Computed values

* Ti2Ni9Sb (P4/mmm), neutral Ni vacancy (site 2 of 4), 48-atom cell, from the pure elements: hybrid DFT (HSE06) (remark: doubtful: it includes the strain energy of another functional's geometry) ΔE_f 2.06 eV